DFT results

With r2SCAN, we obtain for a neutral Sc-on-Sn antisite in Sc10Sn3Sb3 (P-62m) (32-atom cell, from the pure elements) a formation energy E_f of 3.17 eV.

Calculations on a P_Al[0] center in B8 aluminum phosphide (72-atom cell, P-rich) with MACE-MPA-0 (machine-learned potential) yield a formation energy E_f of 1.03 eV.

Calculations on the (010) surface of Ba6NO3F2 (C2/m) (11.7 Å film) with SevenNet-0 (machine-learned potential) yield a surface energy σ of 0.21 J/m².

Calculations on a V_As[0] center (next to 2 Ga and 2 In) in Al2As5GaIn2 (#119) (50-atom cell) with r2SCAN+D4 yield a total magnetization of the cell of 1 μ_B and a largest local spin magnetic moment μ_spin of 0.108 μ_B.

With v2-sregTM, we obtain for a (001) slab of Sc2Te4Y (about 13 Å thick (on the ordered crystal's own axes), with Se for the outermost Te) a vacuum work function of 4.67 eV.

Calculations on the Ga2InLa4 (10-11) surface (#166) (8.9 Å film) with mBEEF yield a vacuum work function of 2.90 eV.

With r2SCAN, we obtain for the Mo2Pt5Rh2 (100) surface (#12) (4.1 Å film) a surface energy σ of 2.36 J/m².

With HSE06, we obtain for the BaHfSe3 (010) surface (#63) (10.7 Å film) a calculated smallest direct gap of 1.261 eV.

With MACE-MPA-0 (machine-learned potential), we obtain for a neutral Ga-on-Fe antisite in UFeGa5 (P4/mmm) (28-atom cell, from the pure elements) a formation energy E_f of 0.90 eV.

With r2SCAN, we obtain for Cd4STe4Zn (#160) a harmonic mean of the directional hole effective masses of 0.251 m_e.

Calculations on the AlAs4Ga4Sb (11-20) surface (#160) (8.1 Å film) with HSE06 yield an EA of 3.81 eV.

Calculations on the Ag5Au3 (100) surface (#119) (8.1 Å film) with PBEsol yield a surface energy σ of 1.18 J/m².